DFT results

Formula; Space group; Case; Theory; Bader charge of the Na atom (defect charge -1) [e]
MgZnO2 (magnesium zinc oxide); Pmc2_1; Na-for-Zn substitution, ordered alloy; r²SCAN; 0.84